Calculated properties

YCo2CP (space group Cmcm) / DFT (r2SCAN) (remark: metallic, and in good metals electrons carry most of the heat) / K/μ: 1.72 / compressional wave velocity: 6.82 km s⁻¹ / shear-wave speed c_s: 3.90 km s⁻¹ / average elastic wave velocity v_m: 4.34 km s⁻¹ / T_Debye: 556 K / minimum lattice thermal conductivity: 1.5 W/(m·K)
orthorhombic YSc2Ir (space group Cmcm) / DFT (r2SCAN) / Fermi-level density of states: 1.15 per eV per atom
trigonal KScVCl6 (space group P-31c) / hybrid DFT (HSE06) / theoretical direct gap E_g^dir: 3.41 eV
monoclinic YbGe(PO4)2 (space group C2/c) / hybrid DFT (HSE06) / theoretical energy gap: 1.83 eV
cubic LaRh4Bi12 (space group Im-3) / r2SCAN+rVV10 / EFG tensor eigenvalue V_zz for La: 0.00 ×10²¹ V/m² / EFG tensor eigenvalue V_zz for Bi: -28.6 ×10²¹ V/m² / EFG asymmetry (Bi): 0.35 / magnitude of C_Q(Bi): 292 MHz / max. NQR freq. (Bi): 48.2 MHz
CH6BeBr3P (space group Pc) / r2SCAN+rVV10 / Bader volume averaged over Be sites: 2.2 Å3 / Bader volume averaged over C sites: 13.0 Å3 / Bader volume averaged over P sites: 8.2 Å3 / Bader volume averaged over H sites: 7.5 Å3 / Bader volume averaged over Br sites: 38.7 Å3
monoclinic CoRh2Te4 (space group C2/m) / DFT (r2SCAN) / Co 3d partial density of states at the Fermi level per eV per Co atom: 0.47 / Rh 4d partial density of states at the Fermi level per eV per Rh atom: 0.21 / Te 5s partial density of states at the Fermi level per eV per Te atom: 0.012 / Te 5p partial density of states at the Fermi level per eV per Te atom: 0.20
Ba3Sb2 (space group P-3m1) / r2SCAN+rVV10 shifted to the HSE06 gap / theoretical absorption onset energy minus bandgap: 0.51 eV / direct absorption onset at α = 10 μm⁻¹: 1.61 eV / α at 589 nm (direct transitions only): 14 per μm / ideal PCE at 0.5 μm absorber thickness (direct transitions only): 13.7 %